According to r²SCAN+rVV10, hexagonal Ru (0001) on top of cubic KZnF3 (110) has a shortest distance across of 2.10 Å and an interface dipole of -0.08 eV.

At the HSE06 with spin–orbit coupling level, In0.25Al0.75As0.5625P0.4375/In0.3125Ga0.6875P on GaAs(001) shows an electron barrier from the first layer into the second of 0.091 eV, a hole barrier from the first layer into the second of -0.134 eV, a theoretical first layer's gap of 2.003 eV and a theoretical second layer's gap of 1.960 eV.